## SrLi₂SiTe₄ (Pnma)
r²SCAN+rVV10 results
modulus of rigidity (G): 9 GPa
modulus of elasticity: 23 GPa

## Sr₃BaSi₂O₈ (P1̄)
r2SCAN meta-GGA results
modulus of rigidity (G): 44 GPa
modulus of elasticity: 114 GPa